RhGaS (Pmn2<sub>1</sub>) (-1% uniaxial deformation along [010]) was studied in r²SCAN, where its lowest optical phonon frequency at Γ (imaginary shown as negative) equals 87.33 cm⁻¹.